Computed values

We ran TPSS on neutral interstitial B in GaBSb₂ [P4̄m2] (32 atoms per supercell, pure elements as reference) (remark: doubtful: it includes the strain energy of another functional's geometry) and found that its E_form is 2.0 eV.